First-principles data

| compound | symmetry | system | functional | result |
|---|---|---|---|---|
| vacancy-ordered double perovskite K2TiCl6 | - | neutral Cl vacancy, 36-atom cell | DD-RSH-CAM | net spin moment of the cell 1 μB; largest spin moment on one atom 0.841 μB |
| La3NbO7 | Cmcm, #63 | Ir substitutional on Nb, 1 in 4 | HSE06 | substitution energy 8.0 eV |